DFT results

crystal  symmetry  system  method  remark  specific surface energy [J/m²]
Gd3Ni6Si2  Im-3m  (100) surface  DFT-r2SCAN  -  1.61
monoclinic Ag8MnGa7O16  C2/m  (11-1) slab  DFT-r2SCAN  -  0.78
rhombohedral ZnMnTe2  R3m  (0001) slab  r2SCAN+rVV10  may be polar  0.70
Fe2HfAl  Fm-3m  (111) surface  DFT-r2SCAN  -  2.14
triclinic sodium orthoplumbate  P-1  (101) slab  DFT-r2SCAN  -  0.50
La2Ni2Ag  Cmmm  (061) surface, no spin  DFT-r2SCAN  -  0.90
monoclinic Ho5Rh2O12  C2/m  (11-2) slab  DFT-r2SCAN  -  1.08
orthorhombic Ca2Zn5Si  Cmcm  (112) slab  DFT-r2SCAN  -  1.00
tetragonal AgZn2GaO4  I-42m  (101) slab  DFT-r2SCAN  -  0.91
alpha-niobium subcarbide  Pnma  (301) slab  DFT-r2SCAN  -  2.86
tetragonal Ce2SbTe  P4/mmm  (210) slab  r2SCAN+rVV10  -  0.88
tetragonal Mo5Cr4  I4/mmm  (211) slab, spin-unpolarized  DFT (LDA)  -  3.37
K3MnCrO8  R3m  (01-18) surface, no spin  DFT-r2SCAN  may be polar  0.31
orthorhombic MgPdZn  Cmcm  (131) slab  DFT-r2SCAN  -  1.13
triclinic La8Sc7MoO24  P-1  (010) slab  DFT-r2SCAN  may be polar  1.47
hexagonal Sc5Si3  P63/mcm  (10-10) slab  r2SCAN+rVV10  -  1.80
BaSr2MgSi2O8  P-3m1  (11-20) surface  DFT-r2SCAN  -  1.07
hexagonal Lu5Ga3  P63/mcm  (10-11) slab  DFT-r2SCAN  -  1.32
orthorhombic BaSrAs3  Pnna  (101) slab  r2SCAN+rVV10  -  0.49
orthorhombic YTi4N5  Immm  (010) slab  DFT-r2SCAN  -  1.15
rhombohedral Ca3MoO6  R-3  (01-12) slab  r2SCAN+rVV10  -  1.20
tetragonal yttrium oxytelluride  I4/mmm  (105) slab  DFT-r2SCAN  -  0.83
triclinic Ag16Cu8NiO4(PO4)7  P1  (012) slab  DFT-r2SCAN  -  0.49
monoclinic ZnNi15Si8O32  C2/m  (001) slab, alternative slab cut  r2SCAN+U  may be polar  2.41
BaAl2Ge2  Pnma  (201) surface  DFT-r2SCAN  -  0.78
cubic Ca3MgO4  Pm-3m  (310) slab  DFT-r2SCAN  -  1.03
Sc2MnFe3  R-3m  (21-31) surface  DFT-r2SCAN  -  1.97
AuSbTe  C2/m  (101) surface  r2SCAN+rVV10  -  0.32
CaLa2Te4  I-42d  (112) surface  r2SCAN+rVV10  -  0.61
Zn2SnO4  P4122  (100) surface  r2SCAN+rVV10  -  1.40
Bi3SbSe6  P21/m  (001) surface  r2SCAN+rVV10  -  0.29
Zr4Pd2O  Fd-3m  (110) surface  DFT-r2SCAN  -  1.85